compound & case & functional & remark & stable charge state with the Fermi level at the VBM of monoclinic ZrO$_2$ [e] & q$_{stable}$ (E$_F$ at CBM of m-ZrO$_2$) [e] \\
\hline
interstitial H near the interface of monoclinic ZrO2(001) on amorphous SiO2 & 6.8 Å into the amorphous SiO2 from interface 2, bonded to 1 O at charge +1, bonded to 1 Si at charge -1 & TASK & one site in one model; shallow levels aren't counted; its depth differs with its charge & 1 & -1 \\